According to PBEsol, the band of the antisymmetric C-H stretch of CH3 bonded to N (the lower in wavenumber of 2 such; 9 modes per cell) at the reacting site after the step Si-H* + Hf(NMe2)4 → Si-Hf(NMe2)3* + HNMe2 on hydrogen-terminated Si0.5Ge0.5(100) (2×1 reconstruction, one hydrogen atom at each end of every dimer) (cell covering 1.2 square nanometres) (remark: one random arrangement of the alloy; the product may have lower forms) has an average bond length for the stretching mode of 1.112 Å.
According to r2SCAN, an O atom (bonded to 2 In and 1 Ga; 3.47 Å from the defect) at an O vacancy (charge +2; the missing O was bonded to 2 In and 1 Ga; nearest metals Ga at 1.7 Å, In at 2.5 Å, In at 2.7 Å, Zn at 3.1 Å and In at 3.4 Å) in low-density amorphous InGaZnO4 (4.75 g/cm³) (remark: such values missed their lab check; a learned potential made the glass) has an oxygen-17 quadrupolar coupling C_Q of 4.01 MHz and an asymmetry parameter η of the electric field gradient tensor of 0.68.
According to HSE06 on r2SCAN geometries, an O atom (bonded to 4 In at 2.17 to 2.25 Å) in amorphous indium gallium oxide with an atomic In:Ga ratio of 3:1 (quenched structure 4, no defects) (remark: such values missed their lab check; a learned potential made the glass) has an oxygen-17 quadrupolar coupling C_Q of 2.26 MHz.
At the LDA level, cation–anion codoped Pca2₁ HfO2 (Nb on 6.25% of cation sites, N on 3.12% of anion sites) (zero stress, one Hf30Nb2O62N2 special quasirandom structure (SQS)) (remark: not checked against measurements) shows a lattice constant a of 5.180 Å, a cell length b of 4.968 Å and a c-axis length of 4.996 Å.
According to HSE06, an N dangling bond (backed by two Si) near the interface of Si3N4 on Si(001) (0.1 Å into the Si from interface 2, total charge 0, reaction: N-H → bare N + H in a nearby bond) (remark: one path at one site in one model; not checked against measurements) has an activation energy of the forward reaction of 2.70 eV, an Ea,rev of 0.93 eV and an EFS − EIS of 1.77 eV.
At the transition-state theory on ωB97M-V//r2SCAN+rVV10 level, the reaction O-H* + MoO2Cl2 → O-MoO2Cl* + HCl (first ligand exchange) on monoclinic HfO2(001) with a bridging hydroxyl coverage of 7.6 OH/nm² (cell cross-section 1.06 nm² parallel to the surface) (remark: r2SCAN+rVV10 missed its lab check on barriers; a lower path may exist) shows a log10[k(100 °C)/s⁻¹], starting from the adsorbed state of -9.8, a log10[k(200 °C)/s⁻¹], starting from the adsorbed state of -4.7, a log10[k(300 °C)/s⁻¹], starting from the adsorbed state of -1.4 and a log10[k(400 °C)/s⁻¹], starting from the adsorbed state of 0.9.
At the ωB97M-V//r2SCAN+rVV10 with a CCSD(T) cluster correction level, the etch step (*O)2(*SiH)SiH + HCl(g) → (*O)2SiHCl + *SiH2 (HCl breaking the Si-Si dimer bond; O inserted in two of its back bonds) on mono-H-terminated Si(100)-(2×1) (one H bonded to each dimer atom) (simulation cell with a 1.18 nm² cross-section parallel to the surface) (remark: not checked against measurements) shows an E_ads before reaction (negative = bound) of -0.12 eV and a reaction energy referenced to the separated reactants of -1.54 eV.
According to r2SCAN+rVV10, a shorted TiC/BaTiO3/TiC ferroelectric capacitor (tetragonal P4mm film, all layers (001)-oriented) (16 cation planes thick, ending in TiO2 below and BaO above, rock-salt TiC strained to fit the film, abrupt single-domain model, polarized toward the top interface) (remark: not checked against measurements; the electrode is strained by up to 8.2%) has a polarisation along the film normal at mid-thickness as a proportion of its bulk value of 87 %.
At the r2SCAN+rVV10 level, an F atom (bonded to C; F-C 1.35 Å; one of 4 alike) of intact adsorbed hexafluorobutadiene on clean Rh(111) (θ = 1.01 nm⁻²) shows a height h above the top non-H atom of the adsorbate-free slab of 2.9 Å.
According to PBEsol, epsilon1-Cu3Ge (after r2SCAN structural relaxation, unit cell with a < c < b) has an average carrier speed at the Fermi level of 9.21 ×10⁵ m/s.
At the rev-vdW-DF2 level, the band of the bend of NH bonded to two Si (mixed with the Si-N stretch of NH2 bonded to Si; the 3rd highest in wavenumber of 3 such; one mode per cell) at the reacting site after the step N-H* + SiMe2(NMe2)2 → N-SiMe2(NMe2)* + HNMe2 on NH2/NH-terminated β-Si3N4(0001) (6.0 NH2 nm⁻², 6.0 NH nm⁻²) (cell covering 1.5 square nanometres) (remark: not checked against measurements; the product may have lower forms) shows an absolute IR intensity A per cell (E-field perpendicular to the surface) of 1.5 km/mol.
According to ωB97X-D3(BJ), the transition state of the gas-phase abstraction Rh(acac)3 + H → Rh(CH3C(O)CHC(CH2)O)(acac)2 + H2 (doublet path; acac: acetylacetonate) has an abs(ν_imag) of 1483 cm⁻¹, a Σq_Hirshfeld (atoms of reactant 1) of 0.01 e and a total spin population on the atoms of the first reactant of 0.55.
At the transition-state theory on HSE06-D3(BJ)//r2SCAN+rVV10 level, the reaction O-H* + AlMe2(OiPr) → O-AlMe(OiPr)* + CH4 (AlMe2(OiPr) = isopropoxodimethylaluminium) at a full inhibitor layer of (dimethylamino)trimethylsilane (bound by SiMe3(NMe2) + H* → SiC3H9* + C2H7N; 2.8 per nm²) on amorphous SiO2 film surface with an areal OH density of 4.1/nm² (surface cell area 1.45 nm², p = 10 Pa) (remark: not checked against measurements; one patch of a glass that a learned potential made; the slab has a lower form; with estimated vibrations) shows a common logarithm of the forward reaction rate coefficient (per second, from the adsorbed state) at 250 °C of -0.1.
According to r2SCAN+rVV10//rev-vdW-DF2, the elementary step CHNC(CH3)NC* + O* → CNC(CH3)NC* + OH* on Ru(0001) (remark: the same calculation in rev-vdW-DF2 missed its lab check) has a reaction barrier referenced to the separately adsorbed reactants of 1.59 eV.
At the LDA level, a (110) SrTiO3/LaAlO3 perovskite SL (1 and 1 cation planes in turn, stress-free, space group Pmma, pseudocubic axes a ≤ b, single domain at 0 K and fixed strain) (remark: the same calculation in r2SCAN+rVV10 missed its lab check; its symmetry isn't settled; omits the quantum motion that keeps real SrTiO3 non-polar) shows an out-of-plane εr between E = ±1 MV/cm of 48.0, an electric-field-induced polarisation along the stacking direction at 1 MV/cm of 4.16 μC cm⁻² and a stored energy density at an out-of-plane field of 1 MV/cm of 2.08 J/cm³.
At the r2SCAN with HSE06 band edges level, Cu on Ge's site in GeSi3 (P-4m2) (an ordered alloy, with the pure elements as reservoirs) (remark: not checked against measurements) shows a formation energy (EF = Eg/2) of 2.29 eV and a defect charge state q (EF at midgap) of 0.00 e.